Calculated properties

the reaction ScCl3* + Si* → ScCl2* + SiCl* on Sc/Si-terminated ScSi(010) (axes c < a < b) by optB88-vdW//rev-vdW-DF2 (remark: this method puts whole depositions too far uphill; a bond is so stretched that an adsorbate may be little more than its pieces) → reaction energy at infinite separation of the adsorbed species 1.81 eV
OH-terminated amorphous Al₂O₃ (7.2 OH nm⁻²), C atom (in a molecule with no bond to the surface; bonded to 3 H and C) of intact adsorbed Pt(MeCp)Me3, coverage 0.90 × 10¹⁴ cm⁻² by r²SCAN+rVV10 (remark: one small patch, and a learned potential made the glass; the surface is metastable, as it has a lower form) → d(C–H) 1.09 angstrom, r(C-C) 1.49 angstrom, height h above the top non-H atom of the adsorbate-free slab 1.7 angstrom
the gas-phase dissociative electron attachment e⁻ + V(NtBu)Br3 → V(NtBu)Br2⁻ + Br by B2GP-PLYP-D3(BJ)//ωB97X-D3(BJ) (remark: not checked against measurements; the double hybrid and the other functionals disagree) → thermochemical reaction threshold ΔE(0 K) 1.80 eV
LiF(100) surface, ligand transfer F* + SiF3Cl → Cl* + SiF4, which hands Cl to a top Li atom (originally bonded to 5 F), in-plane supercell area: 1.18 nm2 by rev-vdW-DF2//r²SCAN+rVV10 (remark: r2SCAN+rVV10 missed its lab check on barriers; a lower path may exist) → activation energy from the adsorbed state 0.70 eV, saddle-point energy relative to the separated reactants 0.52 eV, ETS − E_products(ads) 0.83 eV, highest overall barrier between any state and a later state, with the desorption step counted 0.70 eV
amorphous Si2N2O, reaction Si-N + H2S → Si-SH + H-N of one molecule with one Si-N bond, at one 1.73 Å bond picked as typical, with the attacked Si bonded to 1 O and 3 N, and the leaving N to 3 Si at angles of 108° and 111° to the bond by r²SCAN+rVV10 (remark: barely checked against measurements; a learned potential made the glass; probably about 0.2 eV too low, to judge by coupled cluster on molecules; the attacked bond doesn't fully break) → energy of the transition state with respect to the separated reactants (free molecule and glass) 4.69 eV, activation energy relative to the molecule's lowest-energy state next to the bond 4.66 eV
hexagonal La₂O₃, nitrogen at the oxygen position, spin-polarized, total moment 1 μB at charge state +6 and 0 μB at charge state +5, not the lowest-energy structure but a metastable one at charge state +5 by HSE06 hybrid DFT (remark: it has rearranged away from the named sites; one charge is never the lowest (negative U); an unsure charge correction; such barriers missed their lab check, and real ones can be far lower) → classical electron trapping barrier from configuration-coordinate potential energy curves, defect charge +6 before capture 1.63 eV
Co(0001) + 4.8 Cl/nm² (adsorbed on the bare surface), removal of one surface atom as CoCl2(g), in-plane supercell area: 0.63 nm2 by RPBE//r²SCAN+rVV10 (remark: not checked against measurements; an upper bound) → E_removal (easiest site found, any ligands from the surface) 3.99 eV
Cl-transfer step from adsorbed BCl₃ to the Rh(100) surface, BCl₃* → BCl₂* + Cl* by harmonic transition-state theory on rev-vdW-DF2 (remark: this method missed its lab check on barriers) → log10 of the rate constant of the forward reaction in s⁻¹ at 200 °C 12.5, log10 of the rate constant of the forward reaction in s⁻¹ at 300 °C 12.5, log10 of the rate constant of the forward reaction in s⁻¹ at 400 °C 12.6, log₁₀(k_−1/s⁻¹), reverse step, per site with θ = 1 for each reacting adsorbate, T = 300 °C 3.3, log10 of the reaction probability per gas-surface collision at 300 °C 0.0
amorphous mixed oxide of indium, gallium and zinc in the atomic proportions 1:4:1, Ga atom (bonded to 4 O at 1.82 to 1.85 Å) (the higher in coupling of 2 such), defect-free, melt-quenched sample 4 by r2SCAN meta-GGA (remark: such values missed their lab check; a learned potential made the glass) → ⁷¹Ga quadrupole coupling C_Q (eQV_zz/h) 13.2 MHz, quadrupolar asymmetry 0.79
Ge(110), with one F on each top Ge atom, etch step (*Ge)(*GeF)2GeF + NH3(g) → (*Ge)(*GeF)2Ge(NH2) + HF(g) (NH3 replacing F), 1.36 nm² cell by transition-state theory on rev-vdW-DF2//r²SCAN+rVV10 (remark: r2SCAN+rVV10 missed its lab check on barriers; the products lie above the transition state) → base-10 logarithm of the forward rate per unoccupied site in s⁻¹, from the gas at 1 Torr, 250 °C 4.0, base-10 logarithm of the forward rate per unoccupied site in s⁻¹, from the gas at 1 Torr, 600 °C 3.1, log10(k/s⁻¹) from the adsorbed state at 25 °C 2.6, log10(k/s⁻¹) from the adsorbed state at 250 °C 6.6, log10(k/s⁻¹) from the adsorbed state at 600 °C 8.7
monoclinic ZrO₂, space group P21/c, with Ge on 6.25% and Sn on 6.25% of cation sites, stress-free, Zr₂₈Ge₂Sn₂O₆₄ SQS supercell, one configuration by r2SCAN meta-GGA → average clamped static dielectric constant 19.9, minimum principal static dielectric constant (clamped, constant strain) 16.5, intermediate principal low-frequency dielectric constant at constant strain, ionic plus electronic 20.1, largest eigenvalue of the static dielectric tensor at fixed strain 23.2
surface reaction AlH(CH₃)₂* → Al(CH₃)₂* + H* on NiAl (110), Al/Ni-terminated, carrying 2.4 Cp per nm² beforehand, periodic surface cell of 1.64 square nanometres by RPBE//rev-vdW-DF2 (remark: the layer rearranges into a higher form than its reference, and a lower one may exist; the search may have missed a lower arrangement of the layer) → forward activation barrier from the adsorbed reactant 0.14 eV, reverse activation energy relative to the separately adsorbed products 0.16 eV